Computed values

Calculations on intermetallic Zr12CuIn3 (P4/mmm) with DFT-r2SCAN yield a rigidity modulus of 45.5 GPa, a tensile modulus of 118 GPa, a transverse contraction ratio of 0.30, a density of 7.19 g/cm³, a bulk modulus of 99.6 GPa and an elastic anisotropy (universal index) of 0.49.

With r2SCAN+rVV10, we obtain for In2AlSbSe6 (C2/c) an energy above hull (E_hull) of 85 meV atom⁻¹, a cohesive energy of 3.39 eV atom⁻¹, a density of 4.71 g/cm³ and an E_form (SOC) of -0.581 eV atom⁻¹.

With r2SCAN+rVV10, we obtain for C12H11ClO4S (P-1) a C 2p orbital occupancy per atom of 2.7, a band center ε_2p − E_VBM of occupied C states of -5.26 eV, a H 1s orbital occupancy per atom of 0.7, a band center ε_1s − E_VBM of occupied H states of -5.71 eV, an O 2p orbital occupancy per atom of 4.4 and a band center ε_2p − E_VBM of occupied O states of -4.23 eV.

Calculations on intermetallic Rh3IrZn4 (P4/mmm) with DFT-r2SCAN yield a Rh 4d orbital occupancy per atom of 8.7, an E_F-referenced center of mass of the occupied Rh 4d partial DOS of -1.91 eV, an Ir 5d orbital occupancy per atom of 8.4, an E_F-referenced center of mass of the occupied Ir 5d partial DOS of -2.24 eV, a Zn 3d orbital occupancy per atom of 10 and an E_F-referenced center of mass of the occupied Zn 3d partial DOS of -6.71 eV.

With r2SCAN+U+rVV10, we obtain for the thallium magnesium iron chloride TlMgFe2Cl8 (P-1) a DOS at E_F with SOC of 0.75 per eV per atom.

Calculations on La3Mg2Pd4 (C2/m) with DFT-r2SCAN yield a wavelength of the dip in reflectivity of 430 nm and a dip reflectance of 42 %.

With DFT-r2SCAN, we obtain for Sc5AsS5 (C2/m) an unscreened plasma frequency of 3.64 eV, a v_F,rms of 5.67 ×10⁵ m/s, a λ × ρ_0 of 21.9 ×10⁻¹⁶ Ω m², a minimum plasma energy ħω_p of 3.16 eV, a largest principal plasma frequency of 3.95 eV and a best-axis ρλ of 19.0 ×10⁻¹⁶ Ω m².

With r2SCAN+rVV10, we obtain for EuICl (Pnma) a V_zz(Eu) of 2.79 ×10²¹ V/m², a Eu-site field-gradient asymmetry parameter of 0.11, a Eu NQCC (absolute value) of 60.9 MHz, a highest nuclear quadrupole resonance frequency of europium of 18.2 MHz, a V_zz(I) of -8.40 ×10²¹ V/m² and an I-site field-gradient asymmetry parameter of 0.06.

Calculations on the potassium strontium bromide K2Sr3Br8 (C2/m) with r2SCAN+rVV10 yield an electron effective mass m* of 0.41 m₀.

Calculations on intermetallic V3Mo3Al2 (R32) with DFT-r2SCAN yield an average QTAIM atomic volume of V of 11.7 Å^3, an average QTAIM atomic volume of Mo of 19.5 Å^3 and an average QTAIM atomic volume of Al of 10.8 Å^3.

Calculations on intermetallic Sr3Au4Zn2In2 (P-3m1) with DFT-r2SCAN yield a rigidity modulus of 14.7 GPa, a tensile modulus of 40.2 GPa, a transverse contraction ratio of 0.37, a density of 8.22 g/cm³, a bulk modulus of 47.0 GPa and an elastic anisotropy (universal index) of 0.28.

With DFT-r2SCAN, we obtain for the ruthenium aluminum germanide Ru3AlGe2 (Cmmm) a cell volume per atom of 13 A^3/atom.

With DFT-HSE06, we obtain for Ta3AsS3 (P6_3/m) a calculated VBM–CBM gap of 0.0 eV.

Calculations on Ag2V3TeS6 (Amm2) with DFT-r2SCAN yield a Te 5p orbital occupancy per atom of 4.2, an E_F-referenced center of mass of the occupied Te 5p partial DOS of -2.90 eV, a S 3p orbital occupancy per atom of 4.5 and an E_F-referenced center of mass of the occupied S 3p partial DOS of -4.00 eV.

Calculations on the strontium silver aluminum silicide SrAgAl2Si (Imm2) with DFT-r2SCAN yield a L* of 75, a CIELAB a* of 2, a b* of -7 and a CIELAB chroma C* of 7.

Calculations on the strontium yttrium gallium oxide Sr6Y2Ga4O15 (C2) with DFT-r2SCAN yield an elastic stiffness C11 of 138 GPa, an elastic stiffness C12 of 47.3 GPa, an elastic stiffness C13 of 79.2 GPa, an elastic stiffness C22 of 150 GPa, an elastic stiffness C23 of 65.0 GPa and an elastic stiffness C33 of 201 GPa.